Calculated properties

crystal  case  functional  remark  result
aqueous hydrolysis of the silicon model compound Si(OH)3-Si(SiH3)3 at the Si-Si bond  model with 3 extra explicit waters, reacting associatively in pure water  ωB97M-V/SMD//B3LYP-D4  this method missed its lab check  Δ‡G at 25 °C (greatest increase from the reactants or any preceding local minimum) 67.3 kJ/mol; lg(k/s⁻¹) per bond from Eyring theory in pure H2O at 25 °C 1.0
Si (silicon)  In_{Si}–Co_{i} center, charge 0, spin 1, about C3v symmetry, nucleus: Co with 9 Si at 2.46 to 2.80 Å and 1 In at 2.57 Å, part of the defect and with the most spin  DD-PBE0 on HSE06 geometries  -  spin-up minus spin-down electron count in the atom's Voronoi cell 1.585 electrons
Mo(110) with no preadsorbed species  band of the umbrella of CH3 bonded to Al (one mode per cell) at the reacting site after the step AlMe2(OiPr) → AlMe(OiPr)* + Me*, A_cell = 1.1 nm²  PBEsol  such values missed their lab check in r2SCAN+rVV10; the product may have lower forms  vibrational frequency in the harmonic approximation 1131 cm^-1
ZrO2 in the antipolar Pbca structure, dual-substituted on the cation sublattice with 6.25% Sr and 12.5% Nb  zero stress, one Zr26Nb4Sr2O64 special quasirandom structure (SQS)  r²SCAN  not checked against measurements  energy referenced to the polar Pca21 structure -4.9 meV per formula unit
short-circuited RuO2(101)/AlN(0001)/RuO2(101) capacitor with a wurtzite film and O-terminated electrodes  8 cation planes thick, rutile RuO2 strained to fit the film, single domain, polarized from bottom to top, with one N moved from the film's outermost layer into the electrode at the bottom interface, one per 50 Å², neutral cell  r2SCAN+rVV10  not checked against measurements; an electrode reconstructed; the vacancy moved or changed its form; the defect may be spread over several sites  energy change on moving that nitrogen atom into the electrode -1.24 eV; electron donation from the defect to the bottom electrode (BE) atoms by Bader partitioning -0.36; Bader electron transfer ΔN (defect → top-electrode atoms) -0.03; Bader charge of the shifted N atom -0.73 e; penetration depth of the moved N into the electrode, measured from its first metal plane 0.86 Å
dangling orbital on indium coordinated by two P and one O in the vicinity of the interface that Al2O3 forms with the In-terminated (001) surface of InP  0.4 Å into the InP from interface 2, the lower cation-terminated (001) face of InP against Al2O3, total charge 0, reaction: In-H → H in one of that atom's back bonds  RPBE  one path at one site in one model; the bonds that change differ from those named; the products have a lower arrangement; not checked against measurements  reverse barrier 0.95 eV; energy of the final state relative to the initial state 0.21 eV
O vacancy with added NH near the interface of HfO2/SiO2 on Si(001) (model 2)  interface 1 (SiO2 on the upper Si(001) face), 0.0 Å into the Si  HSE06  one site in one model; not checked against measurements  E_bind (>0 = bound) relative to free NH•, charge 0 before and after 5.52 eV; energy released on binding a free NH radical, EF at the VBM of Si 5.52 eV; Eb relative to an isolated NH radical (positive if bound), EF at midgap of Si 5.52 eV; Eb (>0 bound, free NH radical reference) with EF at the CBM of Si 5.52 eV
amorphous indium gallium oxide with an atomic In:Ga ratio of 2:1  In atom (neighbours O at 2.11, 2.12, 2.17, 2.19, 2.21 and 2.25 Å; nearest metal In at 3.05 Å; 3.69 Å from the defect) at an O vacancy (charge +2; the missing O was bonded to 2 In and 2 Ga; nearest metals In at 1.8 Å, Ga at 2.1 Å, In at 2.2 Å, Ga at 2.6 Å and Ga at 3.4 Å)  HSE06 ΔSCF on r2SCAN geometries  not checked against measurements; a learned potential made the glass; includes a lasting rearrangement of the glass; without the cell's charged background, about 0.2 eV higher per unit of positive charge  ΔBE(In 3d) relative to the In mean in the defect-free film -0.69 eV